First-principles data

B1 BaS was studied in DFT-PBE, where its calculated bandgap equals 2.2 eV. When it is measured, the band gap is 4.0 eV.
Within DFT-PBEsol, Si2GeSn in Pmm2 (+0.75% biaxial strain in the (001) plane) is found to have an average volume per atom of 24 A^3/atom.
Within DFT-PBEsol, CdZnTe2 in R3m, no. 160 is found to have an average volume per atom of 31 A^3/atom.
Within PET-OMat-S (machine-learned potential), IrPdSi2 in P4/mmm, no. 123 is found to have a C44 of 6.42 GPa, a ν_VRH of 0.464, a polycrystalline P-wave velocity of 4.301 km/s, a transverse elastic wave velocity in the polycrystal of 1.117 km/s and a θD from the mean sound velocity of 157.9 K.